Computed values

bare Rh(111) slab, surface Rh atom (bonded to 9 Rh, and to Cl of the adsorbate; level with the adsorbate-free surface's top heavy atom; one of 4 alike) beside the adsorbed product of the step WCl5 → WCl4* + Cl*, coverage 1.01 × 10¹⁴ cm⁻² by r2SCAN ΔSCF on r2SCAN+rVV10 geometries (remark: its lab check passed, but had no case like this; the product may have lower forms) => EB(Rh 3d5/2) (EF = 0, calibrated to one experimental line) 306.89 eV, ΔBE(Rh 3d5/2) vs. the substrate peak -0.33 eV, Rh 3d5/2 XPS shift due to initial-state effects, measured from the substrate's own peak -0.40 eV, relaxation contribution to the Rh 3d5/2 chemical shift with respect to the substrate peak 0.07 eV